amorphous InGaZnO4 (cooled at 3 K/ps), O atom (neighbours Ga at 1.84 Å (which has 4 O), In at 2.10 Å (6 O), In at 2.12 Å (5 O); 2.5 Å from the defect) at interstitial H (charge -1; as H on metal; nearest metals Zn at 1.8 Å, In at 2.0 Å, In at 2.4 Å, Ga at 2.7 Å and Ga at 2.7 Å) by r2SCAN meta-GGA (remark: not checked against measurements; a learned potential made the glass; usually not the lowest form at this charge; without the cell's charged background, about 0.2 eV higher per unit of positive charge; with the core hole its sign may differ) → O 1s XPS binding energy shift (initial-state approximation) referenced to the mean of all O sites in the defect-free film -0.27 eV, O 1s BE shift (initial state only, same atom, defective minus pristine) -0.48 eV
amorphous ternary oxide containing indium and gallium in a mole ratio of 1 to 1, O atom (bonded to 3 Ga; 2.70 Å from the defect) at an O vacancy holding two H (charge 0; as two H on metals; the missing O was bonded to 1 In and 2 Ga; nearest metals Ga at 1.9 Å, Ga at 2.0 Å, In at 2.2 Å, In at 3.2 Å and Ga at 3.2 Å) by r2SCAN meta-GGA (remark: not checked against measurements; a learned potential made the glass; with the core hole its sign may differ) → O 1s XPS binding energy shift (initial-state approximation) referenced to the mean of all O sites in the defect-free film -0.23 eV, O 1s BE shift (initial state only, same atom, defective minus pristine) 0.00 eV
amorphous ternary oxide containing gallium and zinc in a mole ratio of 1 to 1, O atom (bonded to 3 Ga; 2.85 Å from the defect) at an O vacancy (charge 0; the missing O was bonded to 1 Ga and 2 Zn; nearest metals Ga at 1.4 Å, Zn at 1.6 Å, Zn at 2.2 Å, Ga at 3.1 Å and Ga at 3.5 Å) by r2SCAN meta-GGA (remark: not checked against measurements; a learned potential made the glass; with the core hole its sign may differ) → O 1s XPS binding energy shift (initial-state approximation) referenced to the mean of all O sites in the defect-free film -0.36 eV, O 1s BE shift (initial state only, same atom, defective minus pristine) -0.24 eV
amorphous ternary oxide containing indium and gallium in a mole ratio of 3 to 1, O atom (bonded to 3 In and 1 Ga; 3.83 Å from the defect) at interstitial H (charge +1; as a hydroxyl; nearest metals In at 2.8 Å, Ga at 2.9 Å, In at 2.9 Å, In at 3.1 Å and In at 3.1 Å) by r2SCAN meta-GGA (remark: not checked against measurements; a learned potential made the glass; includes a lasting rearrangement of the glass; without the cell's charged background, about 0.2 eV higher per unit of positive charge; with the core hole its sign may differ) → O 1s XPS binding energy shift (initial-state approximation) referenced to the mean of all O sites in the defect-free film -0.18 eV, O 1s BE shift (initial state only, same atom, defective minus pristine) 0.01 eV
non-crystalline In2O3, O atom (bonded to 3 In; 3.03 Å from the defect) at interstitial H (charge +1; as a hydroxyl; nearest metals In at 2.7 Å, In at 2.7 Å, In at 2.7 Å, In at 2.8 Å and In at 2.9 Å) by r2SCAN meta-GGA (remark: not checked against measurements; a learned potential made the glass; without the cell's charged background, about 0.2 eV higher per unit of positive charge; with the core hole its sign may differ) → O 1s XPS binding energy shift (initial-state approximation) referenced to the mean of all O sites in the defect-free film 0.10 eV, O 1s BE shift (initial state only, same atom, defective minus pristine) 0.07 eV
a-InGaZnO (In:Ga:Zn = 2:1:3), O atom (bonded to 3 In and 1 Zn; 2.80 Å from the defect) at an O vacancy holding one H (charge +1; as H on metal; the missing O was bonded to 2 In and 1 Zn; nearest metals Zn at 1.8 Å, In at 2.0 Å, In at 2.3 Å, In at 3.3 Å and Zn at 3.5 Å) by r2SCAN meta-GGA (remark: not checked against measurements; a learned potential made the glass; without the cell's charged background, about 0.2 eV higher per unit of positive charge; with the core hole its sign may differ) → O 1s XPS binding energy shift (initial-state approximation) referenced to the mean of all O sites in the defect-free film -0.01 eV, O 1s BE shift (initial state only, same atom, defective minus pristine) 0.18 eV
a-InGaZnO (In:Ga:Zn = 1:1:2), O atom (bonded to 1 In, 1 Ga and 2 Zn; 2.96 Å from the defect) at an O vacancy holding one H (charge +1; as H on metal; the missing O was bonded to 1 Ga and 2 Zn; nearest metals Zn at 1.7 Å, Zn at 1.8 Å, Ga at 2.6 Å, Zn at 3.1 Å and Ga at 3.2 Å) by r2SCAN meta-GGA (remark: not checked against measurements; a learned potential made the glass; without the cell's charged background, about 0.2 eV higher per unit of positive charge; with the core hole its sign may differ) → O 1s XPS binding energy shift (initial-state approximation) referenced to the mean of all O sites in the defect-free film 0.03 eV, O 1s BE shift (initial state only, same atom, defective minus pristine) 0.07 eV
a-InGaZnO (In:Ga:Zn = 4:2:3), O atom (bonded to 1 Ga and 3 Zn; 3.26 Å from the defect) at interstitial H (charge +1; as a hydroxyl; nearest metals Zn at 2.3 Å, Zn at 2.4 Å, In at 2.7 Å, In at 2.8 Å and Ga at 2.9 Å) by r2SCAN meta-GGA (remark: not checked against measurements; a learned potential made the glass; the structure isn't a minimum in HSE06; includes a lasting rearrangement of the glass; without the cell's charged background, about 0.2 eV higher per unit of positive charge; with the core hole its sign may differ) → O 1s XPS binding energy shift (initial-state approximation) referenced to the mean of all O sites in the defect-free film 0.19 eV, O 1s BE shift (initial state only, same atom, defective minus pristine) -0.05 eV
amorphous In-Zn oxide (In:Zn = 1:3), O atom (neighbours Zn at 1.97 Å (which has 4 O), Zn at 1.98 Å (4 O), In at 2.09 Å (5 O), Zn at 2.37 Å (4 O); 2.52 Å from the defect) at an O vacancy holding one H (charge +1; as H on metal; the missing O was bonded to 1 In and 3 Zn; nearest metals Zn at 1.9 Å, Zn at 2.0 Å, In at 2.3 Å, Zn at 2.4 Å and Zn at 3.1 Å) by r2SCAN meta-GGA (remark: not checked against measurements; a learned potential made the glass; without the cell's charged background, about 0.2 eV higher per unit of positive charge; with the core hole its sign may differ) → O 1s XPS binding energy shift (initial-state approximation) referenced to the mean of all O sites in the defect-free film 0.24 eV, O 1s BE shift (initial state only, same atom, defective minus pristine) 0.77 eV
a-InGaZnO (In:Ga:Zn = 1:1:4), O atom (bonded to 2 In and 2 Zn; 3.26 Å from the defect) at an O vacancy holding one H (charge +1; as H on metal; the missing O was bonded to 1 In and 3 Zn; nearest metals Zn at 1.7 Å, Zn at 1.9 Å, In at 2.2 Å, Zn at 2.5 Å and Ga at 3.6 Å) by r2SCAN meta-GGA (remark: not checked against measurements; a learned potential made the glass; without the cell's charged background, about 0.2 eV higher per unit of positive charge; with the core hole its sign may differ) → O 1s XPS binding energy shift (initial-state approximation) referenced to the mean of all O sites in the defect-free film 0.34 eV, O 1s BE shift (initial state only, same atom, defective minus pristine) 0.09 eV
a-InGaZnO (In:Ga:Zn = 1:3:6), O atom (bonded to 2 Ga and 1 Zn; 2.92 Å from the defect) at interstitial H (charge +1; as a hydroxyl; nearest metals Ga at 2.4 Å, Zn at 2.4 Å, Ga at 2.6 Å, In at 2.9 Å and Ga at 3.1 Å) by r2SCAN meta-GGA (remark: not checked against measurements; a learned potential made the glass; without the cell's charged background, about 0.2 eV higher per unit of positive charge; with the core hole its sign may differ) → O 1s XPS binding energy shift (initial-state approximation) referenced to the mean of all O sites in the defect-free film 0.03 eV, O 1s BE shift (initial state only, same atom, defective minus pristine) 0.05 eV
a-InGaZnO (In:Ga:Zn = 5:1:3), O atom (neighbours Ga at 1.87 Å (which has 4 O), Zn at 1.88 Å (3 O), Zn at 1.91 Å (4 O); 2.86 Å from the defect) at an O vacancy (charge +2; the missing O was bonded to 2 In and 2 Zn; nearest metals In at 2.4 Å, Zn at 2.5 Å, Zn at 2.5 Å, In at 2.7 Å and Zn at 3.0 Å) by r2SCAN meta-GGA (remark: not checked against measurements; a learned potential made the glass; without the cell's charged background, about 0.2 eV higher per unit of positive charge; with the core hole its sign may differ) → O 1s XPS binding energy shift (initial-state approximation) referenced to the mean of all O sites in the defect-free film 0.15 eV, O 1s BE shift (initial state only, same atom, defective minus pristine) 0.77 eV